DFT results

Al₃Co₂Ti₃ (P6̄2m), neutral antisite Ti on the Al sublattice, 24-atom cell, from the pure elements; vdW-DF2 (remark: doubtful: it includes the strain energy of another functional's geometry); defect formation enthalpy ΔHf: 1.5 eV
Ca₂PN₃ (Cmce); AM05; calculated lowest direct band-gap energy E_dir: 2.555 eV
Zn₂HgSSe₂ (Imm2), P substitutional on Se (next to 2 Hg and 2 Zn), 1 in 10; GGA-PBEsol; energy of substitution: 1.4 eV
BeSiSb2 (I-42d), (110) surface, 8.2 Å film; LAK; ionization potential (IP): 4.9 eV
Pd₈YSr₃ (Cm); r²SCAN; DOS near EF (about ±0.4 eV): 0.469 states/eV per atom
RbSiH3 (P21/m); PET-OMAD-S (machine-learned potential); compression modulus: 11 GPa
Ni₂PtCoFe₂ (P4mm); GGA-PBEsol; magnetic moment: 1.4 μB per atom
Ag₂Na₄PSb (Amm2), Si substitutional on Sb, 1 in 4; TM (remark: doubtful: it includes the strain energy of another functional's geometry); energy of substitution: 2.0 eV